dititanium nitride (Ti<sub>2</sub>N) (space group P4<sub>2</sub>/mnm), V_N–Br complex
functional: r²SCAN+rVV10 on rescaled r²SCAN geometries
remark: not checked against measurements
common logarithm of the vacancy content per matrix atom that puts half of the Br in Br–vacancy complexes at 100 °C: -24.1
common logarithm of the vacancy content per matrix atom that puts half of the Br in Br–vacancy complexes at 400 °C: -13.2
common logarithm of the vacancy content per matrix atom that puts half of the Br in Br–vacancy complexes at 800 °C: -8.0

scandium trialuminide (Al<sub>3</sub>Sc) (space group Pm-3m), V_Al–Br complex
functional: r²SCAN+rVV10 on rescaled r²SCAN geometries
remark: not checked against measurements
common logarithm of the vacancy content per matrix atom that puts half of the Br in Br–vacancy complexes at 100 °C: -51.3
common logarithm of the vacancy content per matrix atom that puts half of the Br in Br–vacancy complexes at 400 °C: -28.5
common logarithm of the vacancy content per matrix atom that puts half of the Br in Br–vacancy complexes at 800 °C: -17.9

TiSi2 (space group Cmcm), Br trapped at a vacancy of Ti
functional: RPBE on rescaled r²SCAN geometries
remark: not checked against measurements; the lowest interstitial has a host atom off its site, which may take a high barrier to reach
common logarithm of the vacancy content per matrix atom that puts half of the Br in Br–vacancy complexes at 100 °C: -40.7
common logarithm of the vacancy content per matrix atom that puts half of the Br in Br–vacancy complexes at 400 °C: -22.6
common logarithm of the vacancy content per matrix atom that puts half of the Br in Br–vacancy complexes at 800 °C: -14.3

IrSi (space group Pnma), Br trapped at a vacancy of Ir
functional: RPBE on rescaled r²SCAN geometries
remark: not checked against measurements; the lowest interstitial has a host atom off its site, which may take a high barrier to reach; the small cell strains the interstitial, raising its energy
common logarithm of the vacancy content per matrix atom that puts half of the Br in Br–vacancy complexes at 100 °C: -42.7
common logarithm of the vacancy content per matrix atom that puts half of the Br in Br–vacancy complexes at 400 °C: -23.5
common logarithm of the vacancy content per matrix atom that puts half of the Br in Br–vacancy complexes at 800 °C: -14.5